Simulation summary

Within PET-OMAD-S (machine-learned potential), a neutral Ga antisite on the Mg site (GaMg) in Mg2Ir2Ga in P4/mbm (40-atom supercell, referenced to the pure elements) is found to have a ΔE_f of 0.34 eV.

Substitutional Cd on the Ga site (CdGa) in ordered In0.5Ga0.5P0.25As0.75 in P-4m2 (site fraction 1/8) was studied in PET-OMat-S+D3(BJ) (machine-learned potential), where its ΔE_sub equals 0.85 eV.

Substitutional Hf on the Ta site (HfTa) in Ta2WMo2Si3 in C2/c (site fraction 1/8) was studied in HSE03, where its electronic DOS in a window of about ±0.4 eV centered on the Fermi energy equals 0.402 states/eV per atom.

Within r²SCAN, Ga substituting for Si in Mn2Co3Si in Cmmm (1 in 6) is found to have an electronic DOS in a window of about ±0.4 eV centered on the Fermi energy of 0.643 states/eV per atom, a spin polarization near E_F of 38.53 %, a total spin magnetic moment of the cell of 54.38 μB and a maximum site-projected spin moment of 3.330 μB.

CaMgSn2O6 in R3 was studied in r²SCAN, where its average electron effective mass equals 0.34 m_0.

Within r²SCAN, an ordered Ba0.25Ca0.75Se(1 1 0) slab in P4/mmm (6.1 Å slab) is found to have an ionization potential of 4.49 eV.

A neutral O vacancy (VO) (site 2 of 3) in Sr2CaNbO6 in P21/c (40-atom supercell) was studied in r²SCAN, where its displacement d_max of the most displaced host atom equals 0.363 Å.

KTlHgSnTe4 in I222 was studied in LDA, where its orientationally averaged effective hole mass (harmonic average) equals 0.732 m_0.

Within HSE06, a neutral In-on-Al antisite in InAlB2P4 in Pmm2 (32-atom cell) is found to have a calculated widest DOS gap near the Fermi level E_F of 1.153 eV and a calculated HOMO-LUMO gap of 1.153 eV.

Within HSE06, a neutral Pt antisite on the W site (PtW) in W2IrPt in P4/mmm (36-atom supercell) is found to have an electronic DOS in a window of about ±0.4 eV centered on the Fermi energy of 0.494 states/eV per atom.

O substituting for N (next to 1 Nb, 3 Ta and 2 V) in Ta2NbVN4 in Pmm2 (1 in 16) was studied in HSE06, where its ΔE_sub equals -0.87 eV.

Within MACE-MPA-0 (machine-learned potential), a neutral Se vacancy in TaSnS3Se in P3m1 (24-atom cell, from the pure elements) (remark: doubtful: it includes the strain energy of another functional's geometry) is found to have a ΔE_f of 1.97 eV.